Calculated properties

| Crystal | Case | Method | Mo 3d5/2 core-level binding energy relative to E_F (calibrated against one experimental peak) [eV] | Mo 3d5/2 binding energy shift relative to the substrate peak [eV] |
|---|---|---|---|---|
| Mo(110) with half a monolayer of O adsorbed at three-fold hollows in a (2×1) pattern | surface Mo atom (bonded to 2 O and 10 Mo, and to N of the adsorbate; 0.9 Å below the adsorbate-free surface's top heavy atom) beside adsorbed atomic N, areal coverage of 0.89 per square nanometer | RPBE ΔSCF on r²SCAN+rVV10 geometries | 228.51 | 0.61 |